{"formula": "magnesium aluminum telluride Mg5Al2Te8", "sg": "I-4m2", "xc": "derived from HSE06 and from an estimate of the branch point (r2SCAN+rVV10)", "shifted CNL position E_CNL − E_C [eV]": -0.97}
{"formula": "mercury zinc tin oxide HgZnSnO4", "sg": "P4122", "xc": "derived from HSE06 and from an estimate of the branch point (r2SCAN)", "shifted CNL position E_CNL − E_C [eV]": 1.090}
{"formula": "magnesium mercury zinc sulfide MgHg2ZnS4", "sg": "Pmn21", "xc": "derived from HSE06 and from an estimate of the branch point (r2SCAN)", "shifted CNL position E_CNL − E_C [eV]": -0.35}
{"formula": "GaBiGe7O18", "sg": "P-1", "xc": "derived from HSE06 and from an estimate of the branch point (r2SCAN)", "shifted CNL position E_CNL − E_C [eV]": 0.74}
{"formula": "InSbO4", "sg": "I41md", "xc": "derived from HSE06 and from an estimate of the branch point (r2SCAN)", "shifted CNL position E_CNL − E_C [eV]": 1.000}
{"formula": "mercury telluride HgTe", "sg": "P3221", "xc": "derived from HSE06 and from an estimate of the branch point (r2SCAN+rVV10)", "shifted CNL position E_CNL − E_C [eV]": -0.76}
{"formula": "magnesium indium tin nitride MgIn2SnN4", "sg": "Pmn21", "xc": "derived from HSE06 and from an estimate of the branch point (r2SCAN)", "shifted CNL position E_CNL − E_C [eV]": 0.45}
{"formula": "In2TeO6", "sg": "P321", "xc": "derived from HSE06 and from an estimate of the branch point (r2SCAN)", "shifted CNL position E_CNL − E_C [eV]": 0.47}